DFT results

When the (10-10) Ta2V3Ge surface [#194] is calculated with the study of a molecule's splitting in DFT (r2SCAN, on a path from the gas that only a learned potential relaxed) (remark: on (10−10)), the Ea(H2(g) dissociative adsorption, r2SCAN) is 0 eV.
When Tl3TaSe2S2 [#113] is calculated with r2SCAN+rVV10, the magnetization M is 0.00 Bohr magnetons per atom.
We ran r2SCAN on Fe3Ga2Ge4 [#63] and found that its E_f is 0.09 eV/atom.
We ran r2SCAN on the (0 0 1) Ta4Mo3Ir surface [#47] and found that its ΔE_O* (r2SCAN) is -2.343 eV.
We ran the RPA on the rivals' mixture (on r2SCAN's orbitals) on Sn3Ge [#115] and found that its RPA energy relative to competing phases is -9 meV per atom.
We ran r2SCAN on the (20-25) Cu6Ge surface [#166] and found that its specific surface energy is 1.49 J/m^2.
When the (1 0 1) Ag4ZnGa surface [#62] is calculated with RPBE, the specific surface energy is 0.62 J/m^2.
We ran RPBE on the (1 1 4) MgPd6In surface [#107] and found that its RPBE adsorption energy of H is -0.50 eV.